Computed values

## GaZn₃Rh (space group P2₁3)
DFT (r2SCAN) results
modulus of elasticity in shear: 48.6 GPa
Young's modulus of elasticity: 130 GPa
transverse contraction ratio: 0.33
density ρ: 8.60 g/cm^3
modulus of hydrostatic compression: 130 GPa
universal anisotropy index (5G_V/G_R + K_V/K_R − 6): 0.06

## Y3InC (space group Pm-3m)
DFT (r2SCAN) results
modulus of elasticity in shear: 70.0 GPa
Young's modulus of elasticity: 164 GPa
transverse contraction ratio: 0.17
density ρ: 5.49 g/cm^3
modulus of hydrostatic compression: 83.1 GPa
universal anisotropy index (5G_V/G_R + K_V/K_R − 6): 0.02

## CaRh2GaP (space group I4mm)
DFT (r2SCAN) results
modulus of elasticity in shear: 70.2 GPa
Young's modulus of elasticity: 176 GPa
transverse contraction ratio: 0.25
density ρ: 6.81 g/cm^3
modulus of hydrostatic compression: 115 GPa
universal anisotropy index (5G_V/G_R + K_V/K_R − 6): 0.29

## ordered SnAs₀.₇₅P₀.₂₅ (space group P4/mmm)
DFT (r2SCAN) results
modulus of elasticity in shear: 43.9 GPa
Young's modulus of elasticity: 110 GPa
transverse contraction ratio: 0.25
density ρ: 6.53 g/cm^3
modulus of hydrostatic compression: 73.5 GPa
universal anisotropy index (5G_V/G_R + K_V/K_R − 6): 0.52

## AlVSc (space group Imma)
DFT (r2SCAN) results
modulus of elasticity in shear: 55.6 GPa
Young's modulus of elasticity: 139 GPa
transverse contraction ratio: 0.25
density ρ: 3.75 g/cm^3
modulus of hydrostatic compression: 90.8 GPa
universal anisotropy index (5G_V/G_R + K_V/K_R − 6): 0.49

## La3Rh2Si4 (space group C2/m)
DFT (r2SCAN) results
modulus of elasticity in shear: 41.6 GPa
Young's modulus of elasticity: 109 GPa
transverse contraction ratio: 0.31
density ρ: 6.19 g/cm^3
modulus of hydrostatic compression: 94.3 GPa
universal anisotropy index (5G_V/G_R + K_V/K_R − 6): 0.35

## AlMn₄Nb (space group F4̄3m)
DFT (r2SCAN) results
modulus of elasticity in shear: 83.7 GPa
Young's modulus of elasticity: 202 GPa
transverse contraction ratio: 0.21
density ρ: 6.99 g/cm^3
modulus of hydrostatic compression: 115 GPa
universal anisotropy index (5G_V/G_R + K_V/K_R − 6): 0.07

## Al₃ZnSc₂ (space group Fmmm)
DFT (r2SCAN) results
modulus of elasticity in shear: 73.3 GPa
Young's modulus of elasticity: 173 GPa
transverse contraction ratio: 0.18
density ρ: 3.64 g/cm^3
modulus of hydrostatic compression: 87.3 GPa
universal anisotropy index (5G_V/G_R + K_V/K_R − 6): 0.20

## C₃H₅N₄NaO₆ (space group P2₁/c)
r2SCAN+rVV10 results
modulus of elasticity in shear: 9.0 GPa
Young's modulus of elasticity: 23.6 GPa
transverse contraction ratio: 0.31
density ρ: 1.94 g/cm^3
modulus of hydrostatic compression: 20.0 GPa
universal anisotropy index (5G_V/G_R + K_V/K_R − 6): 1.3

## Ga₂Pt₃NiSc₂ (space group P3m1)
DFT (r2SCAN) results
modulus of elasticity in shear: 45.2 GPa
Young's modulus of elasticity: 124 GPa
transverse contraction ratio: 0.37
density ρ: 11 g/cm^3
modulus of hydrostatic compression: 154 GPa
universal anisotropy index (5G_V/G_R + K_V/K_R − 6): 0.27

## Ag2AlTeSe4 (space group P1)
r2SCAN+rVV10 results
modulus of elasticity in shear: 10.3 GPa
Young's modulus of elasticity: 26.9 GPa
transverse contraction ratio: 0.31
density ρ: 5.55 g/cm^3
modulus of hydrostatic compression: 17.9 GPa
universal anisotropy index (5G_V/G_R + K_V/K_R − 6): 4.4

## AuHf₄GeC₂ (space group P6̄m2)
DFT (r2SCAN) results
modulus of elasticity in shear: 83.8 GPa
Young's modulus of elasticity: 216 GPa
transverse contraction ratio: 0.29
density ρ: 13 g/cm^3
modulus of hydrostatic compression: 168 GPa
universal anisotropy index (5G_V/G_R + K_V/K_R − 6): 0.21